Calculated properties

r2SCAN predicts that an O atom (bonded to 2 Ga and 1 Zn; 3.23 Å from the defect) at an O vacancy holding one H (charge +1; as H on metal; the missing O was bonded to 1 In and 3 Zn; nearest metals Zn at 1.9 Å, Zn at 1.9 Å, Zn at 2.3 Å, In at 2.4 Å and Ga at 3.6 Å) in amorphous InGaZnO4 (cooled at 270 K/ps) (remark: not checked against measurements; a learned potential made the glass; without the cell's charged background, about 0.2 eV higher per unit of positive charge; with the core hole its sign may differ) has a ΔE_B(O 1s, initial state) with respect to the pristine-film O average of 0.36 eV and an initial-state O 1s core-level binding energy shift relative to the same atom in the defect-free structure of 0.15 eV.